Computed values

According to r²SCAN on r²SCAN+rVV10 geometries, a surface Hf atom (bonded to 6 O, and to Cl of the adsorbate; 1.6 Å below the adsorbate-free surface's top heavy atom; one of 2 alike) beside the adsorbed product of the step O-H* + Si(nPr)Cl3 → O-Si(nPr)Cl2* + HCl on hydroxylated m-HfO₂(-111) with terminal and bridging OH coverages of 2.3 and 2.3 nm⁻² (0.76 nm⁻² coverage) (remark: the product may have lower forms) has a ground-state q_Bader(Hf) of 2.64 e and a Bader charge of Hf with the core hole (hole charge included) of 2.77 e.